First-principles data

[AM05] Ti-Au compound Ti3Au5 [P4/mmm, tetragonal], (110) facet, 12.0 Å slab: magnetic moment = 0.3 μB per atom